Simulation summary

At the PET-OMat-S (machine-learned potential) level, SrAgCoAs<sub>2</sub> (space group P4/nmm, tetragonal) shows a bulk modulus of 79 GPa. At the HSE06 level, a freestanding sheet of WMoO<sub>6</sub> (space group Amm2, orthorhombic) (2-layer) (remark: doubtful: the gap is so narrow that the bands may be crossed or inverted) shows a calculated smallest direct gap of 0.915 eV. At the optB88-vdW level, a neutral Hf interstitial in ε-HfH2 (space group I4/mmm) (24-atom cell) shows a density of states within about 0.4 eV of the Fermi level of 0.254 states/eV per atom. According to LAK, the (111) surface plane of cesium hexachlorogermanate (space group Fm-3m, cubic) (film 22.8 angstroms in thickness) has a calculated smallest direct gap of 2.807 eV.